Calculated properties

Q: What does r2SCAN+rVV10 give for tetragonal Ag₂MgSnTe₄ (#82)?
A: The bulk modulus is 43 GPa.

Q: What does r2SCAN+rVV10 give for La8As2O8Se (C2/m)?
A: The bulk modulus is 68 GPa.

Task: estimate the r2SCAN+U result for monoclinic AlMoO₂(OH)₂ (#4).
Answer: bulk modulus 154 GPa

Task: estimate the r2SCAN result for CsCl-type ScRh.
Answer: bulk modulus 151 GPa

Task: estimate the r2SCAN result for tetragonal In₂ThO₄ (#123).
Answer: bulk modulus 125 GPa

Task: estimate the r2SCAN+U result for LiFe2Ga2RhO8 (P43212).
Answer: bulk modulus 183 GPa

Task: estimate the r2SCAN+rVV10 result for monoclinic Li₄CdP₂ (#9).
Answer: bulk modulus 51 GPa

Experimentally, CaF2 (Pnma) has a bulk modulus of 74 GPa (α-PbCl2 type, high-pressure phase, zero-pressure value from equation of state, bulk material).
Q: What does r2SCAN give for orthorhombic CaF₂ (calcium difluoride) (#62)?
A: The bulk modulus is 85 GPa.

Q: What does r2SCAN+rVV10 give for Cd4SbP3 (Pc)?
A: The bulk modulus is 64 GPa.

Task: estimate the r2SCAN result for Sc2HfB4O (R-3m).
Answer: bulk modulus 213 GPa

Q: What does r2SCAN give for orthorhombic MgNiSc₃N₄ (#63)?
A: The bulk modulus is 178 GPa.

Task: estimate the r2SCAN result for trigonal Zr₄CN₃ (#156).
Answer: bulk modulus 249 GPa